## BiRhSe in P213, (100) surface
r2SCAN meta-GGA results
remark: on (100), S next to Rh, H to Se
kinetic barrier to dissociation of surface-bound H₂S with the r2SCAN meta-GGA: 0.69 eV
DFT-r2SCAN energy of side-by-side H₂S dissociation products: -0.22 eV
r²SCAN transition state energy for dissociative chemisorption of H₂S: -0.193 eV

## CoPd₈ in I4/mmm, (301) surface
r2SCAN meta-GGA results
remark: on (301), next to Pd
kinetic barrier to dissociation of surface-bound H₂S with the r2SCAN meta-GGA: 0.15 eV
r²SCAN transition state energy for dissociative chemisorption of H₂S: -0.629 eV

## TmNiIn4 in Cmcm, (112) surface
r2SCAN meta-GGA results
remark: on (112), S next to Ni and Tm, H to Tm
kinetic barrier to dissociation of surface-bound H₂S with the r2SCAN meta-GGA: 0.30 eV
r²SCAN transition state energy for dissociative chemisorption of H₂S: -0.673 eV

## B20 PdGa, (100) surface
r2SCAN meta-GGA results
remark: on (100), S next to Ga and Pd, H to Pd
kinetic barrier to dissociation of surface-bound H₂S with the r2SCAN meta-GGA: 0.58 eV
r2SCAN activation energy for H₂S dissociation from the gas phase: 0.07 eV
DFT-r2SCAN energy of side-by-side H₂S dissociation products: -0.57 eV
r²SCAN transition state energy for dissociative chemisorption of H₂S: 0.068 eV